Relaxed structures from a DFT study of Cu on Ge's site at the Lomer edge dislocation in Ge (Fd-3m)

They can include metastable forms and reference structures, such as a clean host or a free molecule. Learned potentials proposed many of the starting structures, and made any amorphous part.

The defect in the dipole's cell (CuGe559, charge +1), relaxed in r2SCAN:
560
Lattice="19.962 -20.1924 -2.0262 19.9653 20.1924 1.9898 0 0 16.0607" pbc="T T T"
Ge 20.034 -18.036 -0.017
Ge 18.145 -16.555 -0.02
Ge 22.142 -16.595 -0.023
Ge 20.487 -12.272 -0.021
Ge 24.499 -12.272 -0.024
Ge 16.584 -12.209 -0.016
Ge 12.648 -12.087 -0.011
Ge 14.654 -10.765 -0.017
Ge 18.558 -10.791 -0.02
Ge 22.497 -10.82 -0.023
Ge 26.568 -10.848 -0.025
Ge 8.647 -6.771 -0.009
Ge 12.643 -6.772 -0.014
Ge 16.525 -6.604 -0.018
Ge 20.402 -6.481 -0.022
Ge 24.432 -6.446 -0.025
Ge 28.559 -6.308 -0.028
Ge 32.658 -6.313 -0.03
Ge 10.643 -5.474 -0.013
Ge 6.778 -5.262 -0.009
Ge 14.51 -5.266 -0.016
Ge 18.361 -5.051 -0.02
Ge 22.344 -5.022 -0.02
Ge 26.406 -4.951 -0.023
Ge 34.81 -4.955 -0.03
Ge 30.613 -4.781 -0.029
Ge 9.405 -1.31 -0.013
Ge 11.899 -1.31 -0.013
Ge 5.64 -0.821 -0.003
Ge 15.666 -0.816 -0.016
Ge 1.603 -0.745 0.001
Ge 19.716 -0.725 -0.011
Ge 37.483 -0.69 -0.031
Ge 23.797 -0.627 -0.003
Ge 27.819 -0.587 -0.045
Ge 33.371 -0.554 -0.028
Ge 25.709 0.896 0.091
Ge 19.672 -19.445 1.989
Ge 22.33 -15.16 1.985
Ge 18.346 -15.135 1.989
Ge 20.386 -13.702 1.985
Ge 24.421 -13.74 1.983
Ge 16.505 -13.582 1.989
Ge 10.636 -9.43 1.996
Ge 14.663 -9.422 1.992
Ge 18.564 -9.394 1.988
Ge 22.501 -9.365 1.984
Ge 26.57 -9.342 1.982
Ge 30.607 -9.337 1.979
Ge 8.622 -8.102 1.997
Ge 12.652 -8.106 1.991
Ge 16.59 -7.977 1.988
Ge 20.493 -7.912 1.986
Ge 24.503 -7.914 1.983
Ge 28.584 -7.826 1.981
Ge 10.649 -4.173 1.995
Ge 6.875 -3.901 1.999
Ge 14.426 -3.903 1.992
Ge 18.183 -3.631 1.986
Ge 22.174 -3.581 1.983
Ge 26.282 -3.484 1.982
Ge 34.941 -3.492 1.979
Ge 30.604 -3.249 1.98
Ge 8.876 -2.596 1.995
Ge 12.423 -2.601 1.993
Ge 5.193 -2.216 2.004
Ge 16.105 -2.218 1.989
Ge 20.064 -2.148 1.987
Ge 24.089 -2.088 1.986
Ge 37.136 -2.108 1.975
Ge 28.261 -1.966 1.984
Ge 32.964 -1.974 1.978
Ge 8.279 1.972 2
Ge 13.031 1.973 1.993
Ge 4.103 2.111 2.005
Ge 17.226 2.119 1.99
Ge 21.327 2.201 1.987
Cu 25.06 2.153 1.983
Ge 36.032 2.22 1.977
Ge 28.761 2.568 1.979
Ge 32.332 2.609 1.983
Ge 10.652 3.24 1.996
Ge 6.302 3.494 1.999
Ge 15.008 3.495 1.993
Ge 19.158 3.603 1.99
Ge 23.265 3.68 1.989
Ge 26.695 3.809 1.978
Ge 34.344 3.906 1.975
Ge 30.536 4.171 1.98
Ge 8.619 7.826 1.999
Ge 12.67 7.826 1.996
Ge 16.75 7.921 1.992
Ge 20.749 7.931 1.988
Ge 24.651 7.978 1.985
Ge 28.572 8.098 1.984
Ge 10.645 9.334 1.998
Ge 14.682 9.344 1.995
Ge 18.744 9.381 1.992
Ge 22.682 9.404 1.988
Ge 26.57 9.428 1.983
Ge 30.591 9.422 1.978
Ge 24.734 13.588 1.985
Ge 16.822 13.744 1.995
Ge 20.855 13.707 1.993
Ge 22.892 15.141 1.989
Ge 18.91 15.165 1.993
Ge 25.697 0.892 3.874
Ge 20.041 -18.037 3.998
Ge 18.154 -16.554 3.994
Ge 22.146 -16.594 3.992
Ge 20.487 -12.272 3.994
Ge 24.499 -12.272 3.99
Ge 16.585 -12.21 3.998
Ge 12.649 -12.089 4.001
Ge 14.654 -10.766 3.995
Ge 18.558 -10.791 3.994
Ge 22.497 -10.82 3.991
Ge 26.568 -10.848 3.989
Ge 8.647 -6.772 4.005
Ge 12.642 -6.774 4
Ge 16.525 -6.605 3.997
Ge 20.402 -6.481 3.991
Ge 24.432 -6.446 3.991
Ge 28.559 -6.308 3.989
Ge 32.658 -6.313 3.987
Ge 10.644 -5.475 4.001
Ge 6.779 -5.262 4.006
Ge 14.51 -5.267 3.998
Ge 18.361 -5.051 3.993
Ge 22.344 -5.022 3.99
Ge 26.405 -4.951 3.988
Ge 34.81 -4.954 3.986
Ge 30.613 -4.78 3.989
Ge 9.405 -1.309 4.002
Ge 11.899 -1.31 4
Ge 5.641 -0.819 4.012
Ge 15.663 -0.817 3.993
Ge 1.603 -0.743 4.016
Ge 19.712 -0.727 3.984
Ge 37.483 -0.689 3.984
Ge 23.791 -0.634 3.977
Ge 27.812 -0.586 4.011
Ge 33.369 -0.554 3.986
Ge 7.868 0.556 4.007
Ge 13.434 0.556 3.999
Ge 3.758 0.693 4.011
Ge 17.547 0.696 3.995
Ge 21.613 0.76 3.983
Ge 35.596 0.821 3.982
Ge 29.341 1.288 3.988
Ge 31.83 1.311 3.989
Ge 10.646 4.776 4.004
Ge 6.434 4.957 4.007
Ge 14.858 4.957 3.999
Ge 18.921 5.038 3.992
Ge 22.857 5.072 3.97
Ge 26.686 5.226 3.977
Ge 34.458 5.267 3.983
Ge 30.581 5.473 3.987
Ge 8.593 6.307 4.006
Ge 12.698 6.306 4.002
Ge 16.828 6.453 3.999
Ge 20.843 6.516 4.004
Ge 24.704 6.613 4.003
Ge 28.566 6.745 3.974
Ge 32.584 6.77 3.981
Ge 14.681 10.847 4.003
Ge 18.745 10.83 4.001
Ge 22.684 10.8 3.994
Ge 26.584 10.77 3.991
Ge 24.655 12.218 3.993
Ge 16.745 12.279 4.003
Ge 20.755 12.28 3.999
Ge 12.67 12.363 4.005
Ge 19.096 16.599 4.003
Ge 23.086 16.558 3.999
Ge 21.2 18.041 3.997
Ge 19.674 -19.444 6.004
Ge 22.332 -15.159 6.001
Ge 18.349 -15.135 6.004
Ge 20.388 -13.701 6.001
Ge 24.422 -13.739 5.998
Ge 16.509 -13.581 6.005
Ge 10.635 -9.436 6.008
Ge 14.663 -9.424 6.006
Ge 18.563 -9.395 6.002
Ge 22.5 -9.366 5.999
Ge 26.57 -9.344 5.997
Ge 30.608 -9.337 5.995
Ge 8.625 -8.103 6.012
Ge 12.65 -8.111 6.003
Ge 16.589 -7.978 6.002
Ge 20.492 -7.913 5.999
Ge 24.502 -7.916 5.997
Ge 28.583 -7.828 5.995
Ge 10.649 -4.173 6.009
Ge 6.875 -3.902 6.014
Ge 14.425 -3.905 6.006
Ge 18.182 -3.628 5.996
Ge 22.171 -3.577 5.988
Ge 26.281 -3.491 5.998
Ge 34.942 -3.49 5.994
Ge 30.613 -3.253 6.004
Ge 8.876 -2.597 6.009
Ge 12.423 -2.6 6.007
Ge 5.194 -2.216 6.018
Ge 16.104 -2.216 6.003
Ge 20.063 -2.14 5.995
Ge 24.095 -2.087 5.986
Ge 37.138 -2.107 5.99
Ge 28.266 -1.984 6.003
Ge 32.967 -1.971 5.994
Ge 8.278 1.972 6.015
Ge 13.021 1.971 6.007
Ge 4.105 2.112 6.02
Ge 17.194 2.113 6.002
Ge 21.22 2.159 5.993
Ge 25.15 2.171 5.959
Ge 36.047 2.219 5.991
Ge 28.815 2.599 5.986
Ge 32.364 2.601 5.994
Ge 10.648 3.24 6.011
Ge 6.303 3.494 6.014
Ge 14.993 3.495 6.007
Ge 19.111 3.601 6
Ge 23.1 3.644 5.977
Ge 26.799 3.889 6.002
Ge 34.364 3.906 5.989
Ge 30.587 4.173 5.994
Ge 8.619 7.826 6.014
Ge 12.671 7.825 6.011
Ge 16.751 7.92 6.007
Ge 20.749 7.934 6.009
Ge 24.653 7.991 6.005
Ge 28.569 8.088 5.99
Ge 10.645 9.334 6.013
Ge 14.683 9.343 6.01
Ge 18.743 9.382 6.012
Ge 22.679 9.408 6.005
Ge 26.577 9.431 5.998
Ge 30.588 9.414 5.984
Ge 24.734 13.588 6
Ge 16.822 13.744 6.012
Ge 20.854 13.708 6.008
Ge 22.892 15.141 6.005
Ge 18.91 15.165 6.009
Ge 20.043 -18.037 8.014
Ge 18.157 -16.553 8.01
Ge 22.147 -16.594 8.007
Ge 20.487 -12.272 8.009
Ge 24.499 -12.272 8.006
Ge 16.586 -12.209 8.014
Ge 12.655 -12.086 8.019
Ge 14.658 -10.762 8.014
Ge 18.559 -10.789 8.011
Ge 22.497 -10.82 8.007
Ge 26.568 -10.848 8.005
Ge 8.65 -6.771 8.021
Ge 12.64 -6.779 8.015
Ge 16.524 -6.605 8.01
Ge 20.401 -6.48 8.003
Ge 24.429 -6.449 8.005
Ge 28.559 -6.311 8.004
Ge 32.66 -6.315 8.005
Ge 10.646 -5.474 8.016
Ge 6.78 -5.263 8.02
Ge 14.509 -5.27 8.013
Ge 18.361 -5.048 8.007
Ge 22.346 -5.02 8.001
Ge 26.402 -4.957 8.005
Ge 34.81 -4.953 8
Ge 30.614 -4.786 8.005
Ge 9.403 -1.31 8.017
Ge 11.897 -1.311 8.016
Ge 5.642 -0.82 8.027
Ge 15.658 -0.82 8.011
Ge 1.605 -0.743 8.031
Ge 19.695 -0.741 8.008
Ge 23.735 -0.691 8.005
Ge 37.485 -0.688 7.999
Ge 27.829 -0.561 8.002
Ge 33.375 -0.552 8.001
Ge 7.868 0.556 8.022
Ge 13.429 0.556 8.014
Ge 3.759 0.693 8.026
Ge 17.536 0.696 8.01
Ge 21.58 0.755 8.005
Ge 25.607 0.829 8.004
Ge 35.602 0.823 7.997
Ge 29.348 1.317 7.999
Ge 31.839 1.316 8.003
Ge 10.647 4.776 8.019
Ge 6.435 4.957 8.023
Ge 14.858 4.956 8.015
Ge 18.92 5.033 8.008
Ge 22.893 5.053 7.996
Ge 26.73 5.263 8.005
Ge 34.464 5.268 7.998
Ge 30.6 5.477 8.002
Ge 8.593 6.307 8.021
Ge 12.699 6.306 8.018
Ge 16.83 6.452 8.014
Ge 20.858 6.495 8.008
Ge 24.723 6.611 8.007
Ge 28.594 6.769 8.003
Ge 32.594 6.776 7.999
Ge 14.682 10.846 8.019
Ge 18.746 10.83 8.019
Ge 22.685 10.801 8.011
Ge 26.587 10.77 8.009
Ge 24.657 12.217 8.007
Ge 16.745 12.279 8.019
Ge 20.755 12.281 8.015
Ge 12.671 12.362 8.02
Ge 19.097 16.6 8.017
Ge 23.087 16.559 8.014
Ge 21.201 18.042 8.012
Ge 19.674 -19.445 10.019
Ge 22.332 -15.159 10.016
Ge 18.35 -15.135 10.02
Ge 20.388 -13.701 10.016
Ge 24.422 -13.74 10.013
Ge 16.509 -13.581 10.02
Ge 10.637 -9.435 10.033
Ge 14.664 -9.422 10.024
Ge 18.564 -9.391 10.018
Ge 22.499 -9.366 10.014
Ge 26.569 -9.344 10.012
Ge 30.608 -9.339 10.009
Ge 8.625 -8.102 10.027
Ge 12.651 -8.108 10.027
Ge 16.59 -7.974 10.021
Ge 20.494 -7.907 10.017
Ge 24.501 -7.917 10.014
Ge 28.583 -7.83 10.011
Ge 10.649 -4.174 10.025
Ge 6.876 -3.903 10.029
Ge 14.424 -3.906 10.021
Ge 18.178 -3.634 10.016
Ge 22.16 -3.594 10.014
Ge 26.274 -3.494 10.012
Ge 34.942 -3.49 10.009
Ge 30.606 -3.247 10.01
Ge 8.876 -2.597 10.024
Ge 12.422 -2.601 10.023
Ge 5.194 -2.216 10.033
Ge 16.102 -2.218 10.018
Ge 20.057 -2.148 10.018
Ge 24.077 -2.109 10.016
Ge 37.138 -2.106 10.005
Ge 28.243 -1.968 10.012
Ge 32.967 -1.969 10.008
Ge 8.279 1.972 10.03
Ge 13.02 1.971 10.022
Ge 4.106 2.111 10.035
Ge 17.191 2.112 10.019
Ge 21.21 2.156 10.016
Ge 25.148 2.216 10.014
Ge 36.05 2.22 10.007
Ge 28.824 2.602 10.01
Ge 32.368 2.602 10.012
Ge 10.648 3.241 10.027
Ge 6.303 3.494 10.03
Ge 14.991 3.495 10.023
Ge 19.106 3.603 10.02
Ge 23.083 3.647 10.017
Ge 26.818 3.904 10.014
Ge 34.367 3.907 10.005
Ge 30.594 4.177 10.01
Ge 8.62 7.826 10.029
Ge 12.672 7.825 10.026
Ge 16.753 7.918 10.022
Ge 20.759 7.919 10.018
Ge 24.654 7.983 10.016
Ge 28.586 8.102 10.014
Ge 10.646 9.332 10.028
Ge 14.685 9.341 10.024
Ge 18.75 9.373 10.022
Ge 22.682 9.404 10.017
Ge 26.579 9.426 10.013
Ge 30.599 9.425 10.009
Ge 24.735 13.588 10.015
Ge 16.821 13.747 10.026
Ge 20.856 13.71 10.023
Ge 22.894 15.141 10.019
Ge 18.911 15.166 10.023
Ge 20.042 -18.037 12.029
Ge 18.155 -16.554 12.025
Ge 22.146 -16.594 12.022
Ge 20.486 -12.272 12.025
Ge 24.498 -12.272 12.021
Ge 16.584 -12.209 12.029
Ge 12.648 -12.09 12.037
Ge 14.654 -10.765 12.031
Ge 18.558 -10.79 12.025
Ge 22.496 -10.82 12.023
Ge 26.568 -10.849 12.02
Ge 8.648 -6.772 12.037
Ge 12.643 -6.772 12.033
Ge 16.525 -6.602 12.03
Ge 20.402 -6.479 12.028
Ge 24.43 -6.449 12.022
Ge 28.559 -6.311 12.018
Ge 32.661 -6.317 12.012
Ge 10.643 -5.474 12.032
Ge 6.779 -5.262 12.036
Ge 14.51 -5.265 12.031
Ge 18.362 -5.047 12.029
Ge 22.346 -5.019 12.03
Ge 26.403 -4.956 12.022
Ge 34.811 -4.955 12.014
Ge 30.615 -4.786 12.014
Ge 9.404 -1.311 12.032
Ge 11.897 -1.311 12.031
Ge 5.642 -0.821 12.042
Ge 15.659 -0.82 12.027
Ge 1.605 -0.744 12.046
Ge 19.696 -0.741 12.027
Ge 23.736 -0.689 12.025
Ge 37.486 -0.689 12.014
Ge 27.83 -0.561 12.023
Ge 33.376 -0.552 12.017
Ge 7.868 0.556 12.038
Ge 13.43 0.557 12.03
Ge 3.759 0.693 12.041
Ge 17.537 0.696 12.028
Ge 21.58 0.756 12.029
Ge 25.609 0.83 12.026
Ge 35.602 0.823 12.012
Ge 29.35 1.316 12.021
Ge 31.841 1.316 12.021
Ge 10.647 4.775 12.036
Ge 6.435 4.957 12.038
Ge 14.858 4.956 12.032
Ge 18.921 5.033 12.03
Ge 22.894 5.053 12.035
Ge 26.732 5.264 12.022
Ge 34.464 5.267 12.016
Ge 30.6 5.476 12.02
Ge 8.594 6.307 12.037
Ge 12.699 6.306 12.034
Ge 16.83 6.452 12.031
Ge 20.859 6.495 12.029
Ge 24.725 6.612 12.025
Ge 28.596 6.769 12.021
Ge 32.594 6.775 12.015
Ge 14.684 10.843 12.032
Ge 18.747 10.83 12.027
Ge 22.686 10.801 12.024
Ge 26.588 10.771 12.02
Ge 24.657 12.217 12.021
Ge 16.746 12.278 12.029
Ge 20.755 12.281 12.027
Ge 12.674 12.357 12.034
Ge 19.097 16.599 12.033
Ge 23.087 16.558 12.029
Ge 21.201 18.042 12.026
Ge 19.672 -19.445 14.035
Ge 22.33 -15.16 14.031
Ge 18.346 -15.136 14.036
Ge 20.386 -13.702 14.032
Ge 24.421 -13.74 14.028
Ge 16.505 -13.582 14.036
Ge 10.637 -9.43 14.044
Ge 14.662 -9.422 14.038
Ge 18.562 -9.394 14.034
Ge 22.5 -9.366 14.03
Ge 26.57 -9.344 14.027
Ge 30.607 -9.338 14.024
Ge 8.622 -8.102 14.044
Ge 12.651 -8.105 14.039
Ge 16.589 -7.977 14.036
Ge 20.492 -7.913 14.033
Ge 24.502 -7.916 14.031
Ge 28.583 -7.828 14.027
Ge 10.65 -4.173 14.041
Ge 6.876 -3.902 14.045
Ge 14.427 -3.901 14.039
Ge 18.184 -3.627 14.037
Ge 22.174 -3.575 14.041
Ge 26.283 -3.49 14.027
Ge 34.944 -3.492 14.024
Ge 30.616 -3.254 14.016
Ge 8.877 -2.597 14.04
Ge 12.423 -2.6 14.039
Ge 5.194 -2.216 14.048
Ge 16.106 -2.214 14.036
Ge 20.064 -2.139 14.041
Ge 24.097 -2.084 14.048
Ge 37.138 -2.108 14.02
Ge 28.268 -1.984 14.021
Ge 32.969 -1.972 14.022
Ge 8.278 1.971 14.046
Ge 13.022 1.971 14.039
Ge 17.195 2.113 14.037
Ge 21.222 2.161 14.039
Ge 36.048 2.219 14.023
Ge 28.817 2.598 14.034
Ge 32.366 2.601 14.031
Ge 10.648 3.239 14.043
Ge 6.302 3.494 14.045
Ge 14.993 3.494 14.04
Ge 19.111 3.602 14.04
Ge 26.804 3.892 14.026
Ge 34.366 3.906 14.021
Ge 30.588 4.172 14.025
Ge 8.619 7.826 14.044
Ge 12.671 7.825 14.041
Ge 16.752 7.92 14.038
Ge 20.75 7.933 14.028
Ge 24.654 7.991 14.027
Ge 28.571 8.09 14.036
Ge 10.645 9.332 14.043
Ge 14.683 9.341 14.04
Ge 18.744 9.381 14.033
Ge 22.68 9.408 14.031
Ge 26.578 9.432 14.028
Ge 30.59 9.416 14.032
Ge 24.735 13.588 14.031
Ge 16.823 13.744 14.04
Ge 20.855 13.707 14.038
Ge 22.892 15.141 14.034
Ge 18.911 15.165 14.038
Ge 4.105 2.111 14.05
Ge 25.153 2.175 14.068
Ge 23.102 3.646 14.057
Ge 13.435 0.556 16.046
Ge 17.548 0.697 16.045
Ge 35.598 0.821 16.027
Ge 29.345 1.288 16.032
Ge 31.832 1.312 16.035
Ge 14.858 4.957 16.047
Ge 18.921 5.039 16.047
Ge 26.692 5.231 16.048
Ge 34.459 5.266 16.032
Ge 30.583 5.471 16.035
Ge 12.698 6.306 16.049
Ge 16.828 6.453 16.046
Ge 20.845 6.515 16.034
Ge 24.706 6.613 16.03
Ge 28.572 6.75 16.049
Ge 32.585 6.77 16.034
Ge 14.682 10.846 16.047
Ge 18.746 10.829 16.044
Ge 22.684 10.799 16.041
Ge 26.584 10.77 16.038
Ge 24.655 12.217 16.037
Ge 16.745 12.278 16.046
Ge 20.755 12.28 16.044
Ge 12.671 12.362 16.049
Ge 19.098 16.598 16.048
Ge 23.087 16.557 16.044
Ge 21.201 18.041 16.042
Ge 7.867 0.556 16.054
Ge 3.757 0.693 16.057
Ge 21.614 0.763 16.052
Ge 10.646 4.776 16.05
Ge 6.434 4.957 16.053
Ge 22.86 5.071 16.064
Ge 8.593 6.307 16.052
